We ran HSE06 on trigonal NiHfS2 (space group P-3m1, no. 164) and found that its calculated smallest direct gap is 1.34 eV.
When cubic TbNbRu2 (space group Fm-3m, no. 225) is calculated with HSE06 (remark: 4f levels left out), the calculated energy band gap is 0.00 eV.
We ran r2SCAN on orthorhombic KCu2NbS4 (space group Ama2, no. 40) and found that its calculated energy band gap is 1.94 eV.
We ran r²SCAN+rVV10 on triclinic Na2Te5 (space group P-1, no. 2) and found that its crystallographic density D_x is 5.02 g cm⁻³, its ΔE vs. competing phases is 66 meV atom⁻¹ and its cohesive energy of the solid is 2.57 eV/atom.
When hexagonal Sc2NS (space group P6_3/mmc, no. 194) is calculated with r²SCAN+rVV10, the E_form is -2.18 eV/atom.
We ran r2SCAN on tetragonal CaNi2B2 (space group I4/mmm, no. 139) and found that its E_form is -0.29 eV/atom.
When trigonal LiBeSi2P (space group P3m1, no. 156) is calculated with r2SCAN, the average volume per atom is 15.2 Å^3/atom.
When InMo6S8 (space group R-3) is calculated with r²SCAN, from the Fermi surface, the directionally averaged Drude plasma energy is 1.62 eV.
We ran r2SCAN on MgB (space group P63/mmc) and found that its crystallographic density D_x is 2.31 g cm⁻³, its cohesive energy of the solid is 4.08 eV/atom and its electronic DOS g(E_F) is 0.228 per eV per atom.
We ran r²SCAN+rVV10 on orthorhombic CsGeBr3 (space group Pmc2_1, no. 26) and found that its crystallographic density D_x is 4.27 g cm⁻³, its ΔE vs. competing phases is -25 meV atom⁻¹ and its cohesive energy of the solid is 3.09 eV/atom.
When hexagonal NaZn4AsTe3 (space group P6_3mc, no. 186) is calculated with r²SCAN, of the electrons alone, at long wavelengths, the index of refraction (n) is 2.904 and the optical anisotropy Δn is 0.025.
When trigonal Ir3ZnIn2 (space group P-3m1, no. 164) is calculated with PBEsol, the crystallographic density D_x is 15.54 g cm⁻³ and the electronic DOS g(E_F) is 0.206 per eV per atom.
We ran r²SCAN+rVV10 on monoclinic K4Al3F13 (space group C2/m, no. 12) (no spin) and found that its crystallographic density D_x is 2.90 g cm⁻³ and its cohesive energy of the solid is 4.94 eV/atom.
We ran r²SCAN+rVV10 on rhombohedral Na2LuO2 (space group R-3m, no. 166) and found that its crystallographic density D_x is 5.02 g cm⁻³, its ΔE vs. competing phases is 67 meV atom⁻¹, its cohesive energy of the solid is 4.93 eV/atom and its electronic DOS g(E_F) is 0.09 per eV per atom.
When rhombohedral Li2PtP (space group R3m, no. 160) (wavelength: 633, thickness: 10) is calculated with r²SCAN, from the optical spectrum, the plasma frequency of the conduction electrons is 5.90 eV.
We ran r2SCAN on Sr4LaRh6P6 (space group Im-3m) and found that its average volume per atom is 18.8 Å^3/atom.
We ran r2SCAN on cubic SrIrPb3 (space group Pm-3m, no. 221) and found that its net spin moment is 0.00 Bohr magnetons per atom.
We ran HSE06 on tetragonal SrCa2(O2)3 (space group I4/mmm, no. 139) and found that its calculated energy band gap is 4.83 eV.
When orthorhombic NdOs2B2 (space group Fddd, no. 70) is calculated with PBEsol, the Hubbard-I promotion energy of an f electron into empty conduction states is 4.6 eV.
We ran r2SCAN on monoclinic PbRu(CN)4 (space group P2_1, no. 4) and found that its high-frequency dielectric constant ε_∞ is 3.67.
When LiZnVO4 (space group Ima2) is calculated with HSE06, the calculated smallest direct gap is 3.68 eV.
We ran r²SCAN+rVV10 on trigonal Nb4AsPTe4 (space group P-3m1, no. 164) and found that its net spin moment is 0.00 Bohr magnetons per atom.
We ran r2SCAN on orthorhombic K3Ag2Cl5 (space group Imm2, no. 44) and found that its high-frequency dielectric constant ε_∞ is 2.84, its min. optical phonon freq. (Γ point) is 27 1/cm, its top of the phonon spectrum at Γ with the LO–TO correction applied is 215 1/cm and its average frequency of the IR-active modes is 61 1/cm.
We ran r²SCAN+rVV10 on trigonal ZrSCl (space group P3m1, no. 156) and found that its average volume per atom is 22.2 Å^3/atom.
When hexagonal Zr3Cu4Si2 (space group P-62m, no. 189) is calculated with r2SCAN, the flat-surface solar absorptance is 47 %, the plasmonic quality factor −ε_1/ε_2 at 532 nm is 0.00, the optical reflectivity at a wavelength of 532 nm is 53 %, the light transmittance τ_v of a layer of thickness 10 nm under daylight illumination is 19 %, the difference in reflectivity between polarization directions at a wavelength of 532 nm is 13 points and the second-highest principal plasma energy divided by the highest is 0.87.
When Cs2KTlF6 (space group Fm-3m) is calculated with r2SCAN, the high-frequency dielectric constant ε_∞ is 2.27, the min. optical phonon freq. (Γ point) is -35 1/cm and the top of the phonon spectrum at Γ with the LO–TO correction applied is 476 1/cm.
When monoclinic SrCaIBr3 (space group P2_1/c, no. 14) is calculated with a symmetry test for piezoelectricity, the maximum piezoelectric energy-harvesting FOM (e31,f)²/(ε_0ε_r) is 0.0 GPa, the hydrostatic piezoelectric coefficient d_h is 0.0 pC/N, the largest shear component of the piezoelectric tensor d_ij is 0.0 pC/N and the maximum thickness-shear mode (TSM) coupling k² is 0.0 %.
When MgNiH3 (space group Pm-3m) is calculated with r2SCAN, the net spin moment is 0.00 Bohr magnetons per atom.
When BaAs3 (space group C2/m) is calculated with r²SCAN+rVV10, the average volume per atom is 27.4 Å^3/atom.
We ran HSE06 on orthorhombic LiGaBr4 (space group Cmcm, no. 63) and found that its calculated smallest direct gap is 4.03 eV.
We ran r²SCAN+rVV10 on SrCu2O2 (space group I41/amd) and found that its average volume per atom is 14.3 Å^3/atom.
In experiments on Cu2MnSnS4 (I-42m), the band gap is 1.59 eV (stannite, direct). We ran HSE06 on stannite-type Cu2MnSnS4 and found that its calculated smallest direct gap is 1.36 eV.